Calculations on a surface O atom (bonded to H and Si, and to Ta of the adsorbate; donating an H bond to O; level with the adsorbate-free surface's top heavy atom) beside intact adsorbed Ta(OMe)5 on (101) face of alpha-cristobalite SiO₂ carrying 4.9 hydroxyls per square nanometre as single silanols (0.61 nm⁻² coverage) with r2SCAN+rVV10 yield an oxygen–hydrogen bond length of 0.97 Å, an oxygen–silicon bond length of 1.65 Å, an O–Ta bond length to the adsorbate of 2.34 Å and a H···O distance of the donated hydrogen bond of 2.24 Å.
With r2SCAN+rVV10, we obtain for a surface O atom (bonded to H and Zr, and to C of the adsorbate; 0.8 Å above the adsorbate-free surface's top heavy atom) beside intact adsorbed MeCHO on hydroxylated (1̄11) surface of monoclinic ZrO₂ with 4.5 bridging OH groups per nm² (0.75 nm⁻² coverage) (remark: a bond of the surface opens) an oxygen–hydrogen bond length of 0.97 Å, an oxygen–zirconium bond length of 2.32 Å and an O–C bond length to the adsorbate of 1.49 Å.
With r2SCAN+rVV10, we obtain for a surface O atom (bonded to H and 3 Ta; 2.5 Å below the adsorbate-free surface's top heavy atom) beside intact adsorbed pyridine on amorphous Ta2O5 with 4.7 OH per nm² (coverage 0.79 per nm²) (remark: one small patch, and a learned potential made the glass; the surface is metastable, as it has a lower form) an oxygen–hydrogen bond length of 0.97 Å, a shortest O–Ta bond length of 2.22 Å and a length of the longest oxygen–tantalum bond of 2.36 Å.
With r2SCAN+rVV10, we obtain for a surface O atom (bonded to H, and to Zn of the adsorbate; 0.7 Å below the adsorbate-free surface's top heavy atom) beside reacted ZnEt2 (split into C2H6OZn (with OH from the slab, on O) and C2H5 (on Ge)) on dimerized Ge(100) (2×1) fully covered by OH/H pairs, one per dimer, with the OH groups in line along one side of the row (0.78 nm⁻² coverage) (remark: other products may be lower) an oxygen–hydrogen bond length of 0.96 Å and an O–Zn bond length to the adsorbate of 1.84 Å.